Compound & Space group & System & Functional & Remark & Result \\
\hline
MgAg₂GeS₄ & P-42m, #111 & - & PBEsol & - & average volume per atom 21.7 A^3/atom \\
ZrTa₃C₄ & Cmmm, #65 & - & PBEsol & - & average volume per atom 11.3 A^3/atom \\
K₂NaIrH₆ & Fm-3m, #225 & - & r²SCAN & - & electron band mass 0.49 m0 \\
Eu₂Pd₃ & Immm, #71 & - & BEEF-vdW & - & formation energy -0.71 eV/atom \\
In2Si2O7 & C2/m & - & r²SCAN & - & incompressibility 171 GPa \\
CsPbSb & R3m, #160 & - & r²SCAN & - & frequency of the lowest Γ-point optical mode (negative values denote imaginary frequencies) 48.58 cm^-1; directionally averaged lattice thermal conductivity κ_L at 300 K 1.101 W/(m K); phonon thermal conductivity perpendicular to the c-axis at 300 K 1.078 W/(m K); lattice thermal conductivity κ_L along c at 300 K 1.148 W/(m K); directionally averaged lattice thermal conductivity at 300 K without isotope scattering 1.102 W/(m K) \\
Mg₂Ga₂S₃Te₂ & P-3m1, #164 & - & HSE06+D3 & - & mass density 4.167 g/cm^3; average nearest-neighbor distance 2.428 angstrom; unit-cell parameter a 3.934 angstrom; lattice parameter c 16.04 angstrom; average distance from the Ga site to its first coordination shell 2.187 angstrom \\
VNb & P4/nmm, #129 & - & PBEsol & - & average volume per atom 15.3 A^3/atom \\
In4AlAs5 & I-4 & - & HSE06 & - & average volume per atom 27.2 A^3/atom \\
Mg₂HgCd₂S₅ & I-4m2, #119 & pressurized to 1.5 GPa & MACE-MPA-0 (machine-learned potential) & - & average volume per atom 24.5 A^3/atom \\
Mg₂SnGeN₄ & Pmn2₁, #31 & - & PET-OMat-S+D3(BJ) (machine-learned potential) & without LO-TO splitting & top zone-centre optical mode 707 cm^-1 \\
TaNiCu₂ & P4/mmm, #123 & same cell size and shape as TaNiAl₂ & PBEsol & - & ρ_0λ within the basal plane 7.474 10⁻¹⁶ Ω m²; out-of-plane (c-axis) ρλ product 11.44 10⁻¹⁶ Ω m² \\
LaCo₂SbAs & Fmm2, #42 & - & r²SCAN & - & density of states within about 0.4 eV of the Fermi energy 0.479 states/eV per atom; electron spin polarization in an energy window around E_F -8.12 %; highest zone-center phonon frequency of the computed cell 261.1 cm^-1; highest spin magnetic moment among all atomic sites 1.052 μB; ΔH_mix relative to LaCo₂As₂ (I4/mmm) and LaCo₂Sb₂ (I4/mmm) 12.51 meV per atom \\
BeZn₄SeTe₄ & Imm2, #44 & (001) plane strained biaxially by +0.75% & r²SCAN & without LO-TO splitting & top zone-centre optical mode 438 cm^-1 \\
MgI₂ & R-3m, #166 & - & LDA & - & frequency of the lowest Γ-point optical mode (negative values denote imaginary frequencies) 67.33 cm^-1 \\
Sc₂InAlN₄ & C2/m, #12 & - & PBEsol & - & θ_D from the mean sound velocity 721.9 K \\
TaNb₂W₃ & Amm2, #38 & - & r²SCAN & - & unit-cell parameter a 4.543 angstrom; cell length b 4.561 angstrom; lattice parameter c 9.727 angstrom; mass density 15.13 g/cm^3; average nearest-neighbor distance 2.765 angstrom \\
Sc₅TiIn₂N₂ & I4/mmm, #139 & - & PET-OMat-S (machine-learned potential) & - & polycrystalline shear wave velocity 4.000 km s⁻¹; θ_D from the mean sound velocity 508.1 K \\
YRhAuCu & Pmmm & - & optB88-vdW & - & formation energy -0.58 eV/atom \\
Na₂BrI & R-3m, #166 & - & r²SCAN & - & calculated bandgap 4.06 eV \\
CuAg₂Al₃O₆ & C2/m, #12 & - & r²SCAN & - & electron band mass 0.58 m0 \\
ZrTi₂Ru₃ & P4/mmm, #123 & - & OFR2 & doubtful: it includes the strain energy of another functional's geometry & formation energy -0.71 eV/atom \\
ScPdCuGe₂ & I-4m2, #119 & (001) plane strained biaxially by -1.2% & HSE06 & - & average volume per atom 16.3 A^3/atom \\
BaGe₂Br₆ & C2/m, #12 & same cell size and shape as PbGe₂Br₆ & optB88-vdW & - & calculated minimum direct band gap 2.621 eV \\